Calculated properties

r²SCAN+rVV10 on rev-vdW-DF2 geometries predicts that an ordered monolayer of the thiol C11H24OS (R-SH → RS* + ½ H2, R = 11-hydroxyundecyl) on bare Ir(111) (4.49 molecules per nm², 2 per cell) (remark: not checked against measurements; a thicker slab probably binds a little more strongly) has a reaction energy per molecule (from the uncoated surface and the gas, negative if favourable) of -2.87 eV.

r2SCAN predicts that migration of the argon interstitial in Ru2Al3 (space group I4/mmm) (highest saddle point along the three-dimensional migration path, Ar adjacent to 4 Al and 2 Ru) has a vibrational energy ħω of Ar in the fixed host (lower of two modes across the path) of 25 meV and a vibrational energy ħω of Ar in the fixed host (higher of two modes across the path) of 52 meV.

LAK on r²SCAN geometries gives an O atom (bonded to 2 In and 2 Zn; to 1 In and 2 Zn without the defect; 2.72 Å from the defect) at interstitial H (charge -1; as H on metal; nearest metals Zn at 1.7 Å, Zn at 1.7 Å, In at 3.2 Å, In at 3.2 Å and Zn at 3.5 Å) in amorphous In-Ga-Zn oxide (In:Ga:Zn = 2:1:2) (remark: such values missed their lab check; a learned potential made the glass; usually not the lowest form at this charge) a quadrupole coupling C_Q of ¹⁷O of -1.95 MHz.

r2SCAN gives cleavage through a sheet of interstitial F in the (100) plane of Mo (space group Im-3m) (2.52 F per nm² or 1 per 4 primitive cells of the plane, neutral cell, cut between atomic planes 1.58 Å apart) (remark: not checked against measurements; r2SCAN probably overstates the clean faces' magnetism) a change in the rigid work of separation per F atom (from the pure crystal's) of -5.55 eV, a peak traction (in rigid separation) of 30.7 GPa and a relative change in the peak traction (from the pure crystal's) of -28.4 %.

PBE0-D3(BJ)//ωB97X-D3(BJ) predicts that the gas-phase ion-pair formation e⁻ + TiCl3(Me-amd) → TiCl3⁻ + Me-amd⁺ (rearranged) + e⁻ (Me-amd: N,N'-dimethylacetamidinato) (remark: not checked against measurements) has a thermochemical threshold energy at 0 K of 9.62 eV.

r2SCAN gives an O atom (bonded to 2 Ga and 2 Zn at 1.86 to 2.10 Å) in amorphous In-Ga-Zn oxide (In:Ga:Zn = 1:3:6) (defect-free, quenched sample 8) (remark: such values missed their lab check; a learned potential made the glass) a quadrupole coupling C_Q of ¹⁷O of 2.50 MHz and a field-gradient asymmetry η of 0.76.

rev-vdW-DF2 gives the band of the Si-O stretch of O bonded to Hf and Si (mixed with the Hf-O stretch of O bonded to Hf and Si; one mode per cell) at the reacting site before the step O-HfBr3* + H → O-HfBr2* + HBr (earlier: HfBr4 binds at O-H and loses Br as HBr) on α-cristobalite SiO2(101) surface with 4.9 single silanol groups per nm² (computational cell 1.6 nm² in area) a mean length of the stretching bonds of 1.632 Å.

r²SCAN+rVV10 gives one Nb atom on a substrate-free 1T-TiS2 single layer with an isolated S vacancy in the upper atomic plane of S (remark: not checked against measurements; assumes that the spin changes freely; a lower state that displaces an atom of the sheet isn't counted; a site away from the opening is lower) a barrier to pass through the sheet from its deepest site of 1.56 eV.